According to DFT-PBEsol, Co3N (P6322) has a computed E_g of 0.0 eV.